mono-F-terminated Si(111), one F per top-layer Si, etch step (*Si)3Si• + NF3(g) → (*Si)3SiF + NF2(g) (the dangling bond taking F from NF3), surface unit cell of 1.15 nm² by transition-state theory on HSE06-D3(BJ)//r2SCAN+rVV10 (remark: this method missed its lab check on barriers; semilocal DFT tends to lower or remove radicals' barriers) -> log10 of the rate per vacant site in s⁻¹ for barrier crossing from the gas phase, 1 Torr and 25 °C -0.5, log10 of the rate per vacant site in s⁻¹ for barrier crossing from the gas phase, 1 Torr and 250 °C 1.0, log10 of the rate per vacant site in s⁻¹ for barrier crossing from the gas phase, 1 Torr and 600 °C 2.0, log10 of the kinetic constant in s⁻¹ for the adsorbed molecule passing over the barrier at 25 °C 8.3
β-Si3N4(0001) with 6.0 NH2 and 6.0 NH per nm², etch step (*N)2(*NH)Si(OH) + HCOOH(g) → (*N)(*NH)Si(OCHO)(OH) + *NH (HCOOH breaking the Si-N back bond (to *N)), 1.50 nm² cell by transition-state theory on HSE06-D3(BJ)//r2SCAN+rVV10 with a ωB97M-V cluster correction (remark: r2SCAN+rVV10 missed its lab check on barriers; a higher saddle may lie on the way) -> base-10 logarithm of the reaction rate in s⁻¹ per unoccupied site, starting from the gaseous reactant at 1 Torr and 25 °C -20.5, base-10 logarithm of the reaction rate in s⁻¹ per unoccupied site, starting from the gaseous reactant at 1 Torr and 250 °C -11.4, base-10 logarithm of the reaction rate in s⁻¹ per unoccupied site, starting from the gaseous reactant at 1 Torr and 600 °C -6.3, log base 10 of the per-second reaction rate constant of the adsorbed species at 25 °C -20.2, log base 10 of the per-second reaction rate constant of the adsorbed species at 250 °C -6.2, log base 10 of the per-second reaction rate constant of the adsorbed species at 600 °C 1.2